Cr2Ru (space group Fd-3m) was studied in HSE, where its computed band gap equals 0.00 eV. Fe8Al3 (space group No. 166) (ferromagnetic configuration) was studied in OFR2, where its net moment equals 1.53 μB per atom. Within SevenNet-0+D3(BJ) (machine-learned potential), Ga4AlAs3Sb2 (space group No. 44) (remark: without LO-TO splitting) is found to have a top optical phonon of 315 cm⁻¹. FeGe2F6 (space group No. 2) was studied in r2SCAN+rVV10, where its lattice constant a equals 5.013 Å, its lattice constant b equals 5.042 Å, its lattice constant c equals 5.738 Å, its density equals 3.921 g/cm³, its mean distance to the nearest neighbour equals 1.888 Å and its shortest distance from Fe to its first shell of neighbours equals 2.031 Å. CdGeS2 (space group No. 123) was studied in PET-OMat-S (machine-learned potential), where its elastic constant C44 equals 27.06 GPa, its Poisson's ratio (Hill average) equals 0.276, its longitudinal speed of sound in a polycrystal equals 4.756 km/s, its transverse speed of sound in a polycrystal equals 2.644 km/s and its elastic Debye temperature equals 320.3 K. ZrCrSb (space group No. 62) was studied in LDA, where its largest spin moment on one atom equals 2.486 μB. Within r²SCAN, BaCuGa3 (space group No. 107) (biaxial ε∥ = +0.8%, (001) plane) is found to have a strain normal to the (001) plane of -0.855 %. C17H22B10 (space group No. 2) was studied in HSE06+D3, where its longest distance from B to its first shell of neighbours equals 1.186 Å. Within r²SCAN, MnFeCo3Ni3 (space group No. 66) (biaxial ε∥ = -1%, (001) plane) is found to have a density of states within about 0.4 eV of the Fermi level of 0.641 states/eV per atom, a spin polarisation near the Fermi level of -54.08 %, a largest spin moment on one atom of 3.517 μB, an energy relative to the unstrained cell of 1.398 meV/atom and a mean in-plane stress, positive in tension of -2.202 GPa. Within GGA-PBEsol, perovskite KZnF3 (space group No. 221) (biaxial ε∥ = +2.4%, (110) plane) is found to have an energy relative to the unstrained cell of 5.360 meV/atom and a mean in-plane stress, positive in tension of 2.952 GPa. Within HSE06+D3, CCl3F3Si (space group C2/m) (+1.6% uniaxial strain along [100]) is found to have a computed smallest direct gap of 7.950 eV. Within PET-OMat-S (machine-learned potential), SrCd5Se6 (space group No. 12) is found to have an energy of formation of -0.73 eV per atom.